Computed values

An O vacancy holding one H (charge 0; as H on metal; the missing O was bonded to 2 In and 1 Ga; nearest metals In at 1.9 Å, Ga at 2.0 Å, In at 2.2 Å, Zn at 3.9 Å and Zn at 3.9 Å) in underdense amorphous InGaZnO4 of density 5.53 g/cm³ was studied in DFT-HSE06 (remark: not checked against measurements; a learned potential made the glass), where its excess energy over the mean of the next higher and next lower charge states (positive means never the ground state) equals 0.68 eV.